{"compound": "adsorbed H atom on Ru(0001) in the presence of preadsorbed ethylcyclopentadienyl (1.9 nm⁻²)", "system": "surface cell area 1.59 nm²", "method": "rev-vdW-DF2", "net Bader charge on the adsorbate [e]": -0.28, "work function change on adsorption [eV]": 0.00, "highest harmonic wavenumber of the adsorbate [cm-1]": 1121}
{"compound": "methylated amorphous SiO2 model of SiOCH (2.8 × 10¹⁴ Si-CH3/cm², 1.4 × 10¹⁴ OH/cm²) following chemisorption by O-H* + MoOCl4 → O-MoOCl3* + HCl", "system": "reaction MoOCl3* + H2 → MoHOCl2* + HCl, A = 1.45 nm², P = 10 Pa", "method": "transition-state theory on r2SCAN+rVV10", "remark": "not checked against measurements; one patch of a glass that a learned potential made; the reference surface relaxed to a lower form; the slab may have a lower form", "log10 of the net rate per site in s⁻¹, ignoring competing reactions (150 °C)": -11.3, "log10 of the net rate per site in s⁻¹, ignoring competing reactions (250 °C)": -8.7, "log10 of the net rate per site in s⁻¹, ignoring competing reactions (350 °C)": -6.9, "log10 of the net rate per site in s⁻¹, ignoring competing reactions (450 °C)": -5.6}
{"compound": "Mo(110) with 3.6 O per nm² on its terrace", "system": "etch step *MoO + *O → MoO2(g) (the Mo is an adatom, and takes O from the terrace), 1.12 nm² cell", "method": "rev-vdW-DF2//r2SCAN+rVV10", "remark": "not checked against measurements; the open-shell product is less sure", "overall barrier (largest rise from any state to a later one, desorption included) [eV]": 6.29}
{"compound": "the reaction Sc(Cp)* + H* → Sc* + CpH* on Al/Sc-terminated Al3Sc(111)", "method": "r2SCAN+rVV10//rev-vdW-DF2", "remark": "the same calculation in rev-vdW-DF2 missed its lab check; the saddle is only one stage's, and another may be higher; DFT didn't follow the whole path", "activation barrier from the separately adsorbed reactants [eV]": 3.11}
{"compound": "InGaZnO4 quenched into the amorphous state at 3 K ps⁻¹", "system": "O atom (bonded to 1 In, 1 Ga and 2 Zn at 1.87 to 2.27 Å), sample 3, generated by quenching, no defect introduced", "method": "r2SCAN", "remark": "such values missed their lab check; a learned potential made the glass", "quadrupole coupling C_Q of ¹⁷O [MHz]": 2.22, "field-gradient asymmetry η": 0.29}
{"compound": "displacement of 2 H2O from [Cd(H2O)7]²⁺(aq) by C6H4N3⁻(aq) to form [Cd(C6H4N3)(H2O)5]⁺(aq)", "system": "ligand, in any protonation state: benzotriazole", "method": "ωB97M-V/C-PCM//B3LYP-D4 with no outer waters", "remark": "the same calculation in ωB97M-V/SMD missed its lab check", "log10 of the binding constant at 25 °C": 10.2}
{"compound": "H_i near the interface of Al0.5Ga0.5N grown pseudomorphically on GaN(0001)", "system": "2.4 Å into the Al0.5Ga0.5N from interface 1, the Ga face, (0001), of GaN against Al0.5Ga0.5N, bonded to 1 N at charge +1, bonded to 2 Al + 1 Ga at charge -1", "method": "HSE06", "remark": "one site in one model; a metastable level; this method missed its lab check", "transition level above valence band of GaN (0/-1) [eV]": 1.91, "transition level below conduction band of GaN (0/-1) [eV]": 1.30, "transition level above valence band of Al0.5Ga0.5N (0/-1) [eV]": 2.21, "transition level below conduction band of Al0.5Ga0.5N (0/-1) [eV]": 1.94}
{"compound": "TiHBr3···Al(CH3)2Br product complex formed by gas-phase ligand exchange between TiBr4 and AlH(CH3)2", "system": "singlet spin state", "method": "r2SCAN-D4//ωB97X-D3(BJ)", "remark": "not checked against measurements", "enthalpy at 298 K relative to the separated reactants [kJ/mol]": -61.1}
{"compound": "vacant O site near the junction of HfSiO4 with the (001) surface of Si", "system": "0.4 Å into the amorphous HfSiO4 from interface 1, the upper (001) face of Si against HfSiO4, total charge +1, reaction: H in the O vacancy → the vacancy + H on a nearby anion", "method": "r2SCAN", "remark": "one path at one site in one model; the products have a lower arrangement; only H's modes are counted; not checked against measurements", "zero-point correction to the forward barrier (with hydrogen) [eV]": -0.059, "zero-point correction to the forward barrier (with deuterium) [eV]": -0.042, "zero-point correction to the reverse barrier (with hydrogen) [eV]": -0.139, "zero-point correction to the reverse barrier (with deuterium) [eV]": -0.098, "zero-point correction to the reaction energy (with hydrogen) [eV]": 0.080, "zero-point correction to the reaction energy (with deuterium) [eV]": 0.056}
{"compound": "isolated neutral Te–Au atom pair", "system": "most stable electronic state found", "method": "scalar-relativistic r2SCAN", "highest occupied orbital energy (0.4 Å apart) [eV]": -3.90, "highest occupied orbital energy (0.45 Å apart) [eV]": -2.85, "highest occupied orbital energy (0.5 Å apart) [eV]": -2.62, "highest occupied orbital energy (0.6 Å apart) [eV]": -3.41, "highest occupied orbital energy (0.7 Å apart) [eV]": -2.52, "highest occupied orbital energy (0.8 Å apart) [eV]": -1.77}
{"compound": "amorphous In-Ga oxide (In:Ga = 1:2)", "system": "O atom (bonded to 1 In and 2 Ga; 2.82 Å from the defect) at interstitial H (charge -1; as H on metal; nearest metals In at 1.9 Å, In at 1.9 Å, Ga at 2.7 Å, Ga at 2.8 Å and Ga at 3.3 Å)", "method": "LAK on r2SCAN geometries", "remark": "such values missed their lab check; a learned potential made the glass; usually not the lowest form at this charge", "quadrupole coupling C_Q of ¹⁷O [MHz]": 5.27}
{"compound": "anatase TiO2", "space_group": "I41/amd", "system": "Y on Ti's site, in its lowest form at each charge", "method": "HSE06", "remark": "not checked against measurements", "change in formation energy at a hydrostatic volume change of -1.5% (charge -1, Fermi level at the valence band top) [meV]": 294, "change in formation energy at -2% biaxial strain in the (001) plane (charge -1, Fermi level at the valence band top) [meV]": 386, "change in formation energy at -1% strain under uniaxial stress along [100] (charge -1, Fermi level at the valence band top) [meV]": 79}
{"compound": "Ir", "space_group": "Fm-3m", "system": "free-standing (111) nanofilm (thickness 0.67 nm), d = 3 ML, current parallel to [1-21], T = 300 K", "method": "r2SCAN", "remark": "not checked against measurements", "ballistic conductance per width [G₀/nm]": 17.6, "ballistic conductance per cross-sectional area [×10¹⁵ S/m²]": 2.05, "ratio to the bulk's ballistic conductance per area": 1.03, "ratio to the bulk's conductivity (at the same constant relaxation time)": 0.817}
{"compound": "wurtzite CdSe", "space_group": "P63mc", "system": "interstitial Zn, in the growth that favours it most, with chemical potentials relative to the elements of -0.2 eV for Zn", "method": "r2SCAN+rVV10 with HSE06 band edges", "remark": "a lower state may be missing; the guest may have taken a host atom's site; not checked against measurements", "formation energy with Fermi level at valence band top (charge +2) [eV]": -1.06, "formation energy with Fermi level in mid gap [eV]": 0.53}
{"compound": "gas-phase dissociative electron attachment e⁻ + Ga(O)Me → GaO⁻ + CH3", "method": "CCSD(T)//ωB97X-D3(BJ)", "remark": "not checked against measurements", "thermochemical threshold energy at 0 K [eV]": 0.34}
{"compound": "Al0.75Sc0.25N:Gd (12.5 cat%), layered hexagonal structure with the layers fixed flat", "system": "zero pressure, one Al30Sc12Gd6N48 SQS", "method": "r2SCAN+rVV10", "remark": "not checked against measurements", "lattice constant a [Å]": 3.490, "lattice constant c [Å]": 4.405}